crystal  space group  system  method  remark  result
amorphous InGaZnO4 (a-InGaZnO4)  -  In atom (neighbours O at 2.10, 2.12, 2.15, 2.23 and 2.36 Å; nearest metal Ga at 3.05 Å; 2.17 Å from the defect) with the most spin in its sphere at an O vacancy (charge +1; the missing O was bonded to 3 In and 1 Ga; nearest metals In at 2.1 Å, In at 2.2 Å, In at 2.3 Å, Ga at 2.3 Å and Ga at 3.3 Å)  LAK on r2SCAN geometries  a learned potential made the glass; it may ionize in a larger cell; this form is never the stable one in HSE06  net s spin on the atom (in its PAW sphere) 0.061 electrons; net p spin on the atom (in its PAW sphere) 0.043 electrons; net d spin on the atom (in its PAW sphere) 0.007 electrons
the reaction SiHBr3* → SiHBr2* + Br* on Si-terminated hexagonal MoSi2(10-11)  -  -  optB88-vdW//rev-vdW-DF2  the same calculation in rev-vdW-DF2 missed its lab check; the saddle is mainly another motion than the bond's breaking; further bonds break past the saddle  activation barrier from the adsorbed reactant 0.38 eV; energy of the transition state relative to the gas-phase reactant -0.25 eV
a free-standing (011) film of 8 cation layers cut from monoclinic (P21/c) Hf0.5Zr0.5O2  -  Hf and Zr in alternate planes, 2×1 cell, bare  r2SCAN+rVV10  this method missed its lab check  change from the bulk in the spacing between cation layers 1 and 2 (counted from the surface, mean of both faces) -17.4 %; change from the bulk in the spacing between cation layers 2 and 3 (counted from the surface, mean of both faces) 6.1 %; change from the bulk in the spacing between cation layers 3 and 4 (counted from the surface, mean of both faces) -3.5 %; change from the bulk in the spacing between cation layers 4 and 5 (counted from the surface, mean of both faces) 1.7 %
hydrolysis of the Si–N bond in the silicon nitride cluster model Si(NH2)2(OH)-N(SiH3)2 by water in aqueous solution  -  3 further explicit waters, in pure water, associative path  DLPNO-CCSD(T)/CBS//B3LYP-D4 plus ωB97M-V/SMD solvation  this method missed its lab check; probably overstates the barrier, as another protonated group would leave first; ωB97M-V's Si-N barriers are far below those from measured etch rates  Gibbs energy barrier at 25 °C (largest rise from the reactants or any minimum reached first, even off the path) 81.0 kJ/mol; log10 of the Eyring rate per bond in s⁻¹ (25 °C, in pure water) -1.4
cubic diamond (C)  -  Cl substitutional (Cl_C), charge -1, 2 unpaired electrons, no free-carrier scattering, 1e20 defects/cm³  PBEsol (partly with r2SCAN force constants) + T-matrix and Boltzmann transport  the same calculation in r2SCAN missed its lab check on dopants that give free carriers; leaves out scattering by the defect's spin or reorientation; from a small supercell, whose images affect the defect strongly; the force constants are rough  lattice thermal conductivity at 300 K (with only the defect's mass change) 892 W/(m K); lattice thermal conductivity at 300 K (with only the defect's force-constant change) 651 W/(m K)
alpha-quartz SiO2  -  F-Hf pair (F_O–Hf_Si), charge +1, C1 symmetry, atom: the defect's F, with 1 Si as neighbours  r2SCAN  further local modes may be missing  single-atom (Einstein) wavenumber (stiffest axis, with all other atoms held) 714 cm-1; single-atom (Einstein) wavenumber (middle axis, with all other atoms held) 227 cm-1; single-atom (Einstein) wavenumber (softest axis, with all other atoms held) 218 cm-1
rutile GeO2  P4_2/mnm, tetragonal  N-vacancy pair (N_O–V_O), charge +1, atom: O with 3 Ge at 1.76 to 1.87 Å, 3.9 Å from the defect  r2SCAN ΔSCF  such values missed their lab check  core-level O 1s binding-energy shift (relative to the perfect crystal) 0.99 eV; initial-state part of the O 1s shift (relative to the perfect crystal) 0.80 eV; final-state (screening) part of the O 1s shift (relative to the perfect crystal) 0.19 eV
the gas-phase dissociative electron attachment e⁻ + n-C5H12 → nBu⁻ + CH3  -  parent molecule: pentane  B2GP-PLYP-D3(BJ)//ωB97X-D3(BJ)  not checked against measurements  thermochemical threshold energy at 0 K 3.78 eV
one palladium atom on an unsupported, defect-free monolayer of 1H-MoSe2  -  where it lands, in a periodic sheet of 81 atoms  HSE06+rVV10 on r2SCAN+rVV10 geometries  -  highest filled level relative to the vacuum (on the atom's side) -5.70 eV; lowest empty level relative to the vacuum (on the atom's side) -3.78 eV
H-terminated Si0.5Ge0.5(100)-(2×1) (one H per dimer atom)  -  C atom (in C5H13AlO; bonded to H, O and 2 C) of reacted AlMe2(OiPr) (inserted into a surface Ge-Si bond), coverage 0.82 per nm²  r2SCAN ΔSCF on r2SCAN+rVV10 geometries  not checked against measurements; one random arrangement of the alloy; other products may be lower  initial-state part of the C 1s shift (relative to C bonded to H, O and 2 C in gaseous AlMe2(OiPr)) 1.56 eV
the gas-phase dissociation SnF2Cl2⁺ → SnF2Cl + Cl⁺  -  -  ωB97M-V//ωB97X-D3(BJ)  not checked against measurements  dissociation energy at 0 K 4.58 eV
hydroxylated α-Al2O3(0001), with 15.3 bridging OH per nm²  -  C atom (in C5HF6O2, which has no bond to the surface; bonded to H and 2 C) of reacted hexafluoroacetylacetone (enol) (split into C5HF6O2 (with no bond to the surface) and H (on O)), coverage 0.73 per nm²  r2SCAN on r2SCAN+rVV10 geometries  other products may be lower  Bader charge of C (ground state) 0.02 e; Bader charge of C (with the core hole, counting its charge) -1.24 e; adsorbate's gain of Bader electrons with the core hole (which overstates the charge transfer) 0.09
Si  Fd-3m, cubic  ordered In-for-Si substitution (1 per 16 Si sites), neutral Si15In cell of symmetry F-43m, in tension along [111], other stresses relaxed  RPBE  -  true tensile stress (at 1% tensile strain) 1.09 GPa; true tensile stress (at 2.5% tensile strain) 2.83 GPa; true tensile stress (at 5% tensile strain) 5.95 GPa; true tensile stress (at 7.5% tensile strain) 8.98 GPa; true tensile stress (at 10% tensile strain) 11.7 GPa; true tensile stress (at 12.5% tensile strain) 13.8 GPa
sphalerite (ZnS)  -  substitutional Sn on the Zn site (Sn_Zn), net spin 0 μB at charge +2 and 1 μB at charge +1  HSE06  -  mass-weighted displacement ΔQ between the charge states (+2/+1) 2.22 amu^½ Å; largest displacement of an atom between the charge states (+2/+1) 0.15 Å
H-precovered Si(001)-(2×1), reaction site excepted, with one Sn atom in the subsurface directly under the site  -  reaction Cl* + H* → HCl(g) (recombinative desorption) at the two atoms of one dimer (Si-Cl and Si-H), 2.36 nm² cell  r2SCAN+rVV10  this method missed its lab check on barriers; no saddle was found  activation barrier 2.97 eV
the gas-phase dissociation FeBr(CO) → Fe(CO) + Br  -  -  CCSD(T)//ωB97X-D3(BJ)  not checked against measurements; a ground state's spin is unsure  bond dissociation energy at 0 K 4.37 eV